Task: estimate the RPBE result for the oxygen monovacancy in the near-interface region of HfO₂/SiO₂ on (001) Si₀.₅Ge₀.₅ under Si-matched in-plane strain (0.3 Å into the Si0.5Ge0.5 from interface 1, the upper (001) face of Si0.5Ge0.5 against SiO2, total charge 0, reaction: Si-Si + HF → Si-F + H-Si) (remark: one path at one site in one model; an end point may not be fully relaxed; more than one step, with one saddle converged; not checked against measurements).
Answer: reverse barrier 1.66 eV

Q: What does r2SCAN+rVV10 give for the etch step *HfF4 + *O + HF(g) + HF(g) → *HfF4-F + *O-H + HF(g) (HF splitting its H-F bond over HfF4 and O, with a second HF as the proton's relay) on fluorinated monoclinic HfO2(-111), with 18.3 F per nm² (at a site where one Hf atom starts bonded to O at 1.96, O at 1.98, O at 2.22, F at 2.01, F at 2.05, F at 2.14, F at 2.34 Å, 1.31 nm² cell) (remark: not checked against measurements; the product is barely a minimum; the surface is metastable, as it has a lower form)?
A: The reverse barrier (from the adsorbed products) is 0.01 eV.

Q: What does HISS give for a Si dangling bond backed by two Si and one Ge near the SiO₂/Si₀.₅Ge₀.₅(001) interface, with the Si₀.₅Ge₀.₅ strained to Si (0.8 Å into the Si0.5Ge0.5 from interface 2, total charge +1, reaction: Si-H + H in a bond of the channel → bare Si + H2) (remark: one path at one site in one model; the H2 is bound to the site; the same calculation in HSE06 missed its lab check)?
A: The reverse barrier is 0.40 eV.

Task: estimate the RPBE//r2SCAN+rVV10 result for the reaction O-Zr(NEtMe)3* → O-Zr(NEtMe)(NMeCHMe)* + HNEtMe (hydrogen transfer between ligands; following O-H* + Zr(NEtMe)4 → O-Zr(NEtMe)3* + HNEtMe; the grafted Zr is bonded to one O and one OH of the surface) on α-cristobalite SiO₂(101) with a single-silanol density of 4.9 nm⁻² (calculated in a cell of 1.63 square nanometers) (remark: not checked against measurements; other bonds change too).
Answer: reverse barrier (from the adsorbed products) 0.71 eV and overall barrier (largest rise from any state to a later one, desorption included) 1.39 eV

Task: estimate the HSE06-D3(BJ)//r2SCAN+rVV10 result for the reaction HCl(g) → Cl* + H* (dissociative adsorption; Cl goes to the In adatom and H to the In rest atom) at an adatom and the nearest rest atom (bare In and bare In) on In-adatom-stabilized clean InN(0001)-(2×2) surface (cell cross-section 1.30 nm² parallel to the surface) (remark: r2SCAN+rVV10 missed its lab check on barriers; a barrierless path may exist; its electronic state is in doubt; the path was followed in a higher electronic state).
Answer: reverse barrier 1.77 eV

Task: estimate the HSE06 result for a Si dangling bond (backed by three Si, a centre of the Pb family) near the interface of SiO2 on Si(001) (model 3) (0.9 Å into the Si from interface 1, total charge +1, reaction: Si-F → bare Si + F in a nearby bond) (remark: one path at one site in one model; more than one step, with one saddle converged; not checked against measurements).
Answer: reverse barrier 1.64 eV

Q: What does HISS give for a Ga dangling bond back-bonded to three As atoms near the Al₂O₃/In₀.₅Ga₀.₅As(110) interface (0.8 Å into the In0.5Ga0.5As from interface 2, the lower (110) face of In0.5Ga0.5As against Al2O3, total charge 0, reaction: Ga-H → bare Ga + H in a nearby bond) (remark: one path at one site in one model; the bonds that change differ from those named; the products have a lower arrangement; not checked against measurements)?
A: The reverse barrier is 0.51 eV and the reaction energy (final less initial state) is 1.17 eV.

Task: estimate the r²SCAN result for a regular O atom near the interface of GeO₂ on Ge(001) (0.6 Å into the amorphous GeO2 from interface 1, total charge +1, reaction: H in a bond of the channel → H on the interface's O) (remark: one path at one site in one model; an end point may not be fully relaxed; more than one step, with one saddle converged; not checked against measurements).
Answer: reverse barrier 2.00 eV